PET-MAD-S 1.6+D3(BJ) (machine-learned potential) run on Cd4Mg3Se2Te5 (space group R3m) finished: Voigt–Reuss–Hill shear modulus = 13.82 GPa, Young's modulus (Voigt–Reuss–Hill average) = 37.31 GPa, C11 = 63.25 GPa, C12 = 31.54 GPa, C13 = 28.29 GPa, C33 = 69.42 GPa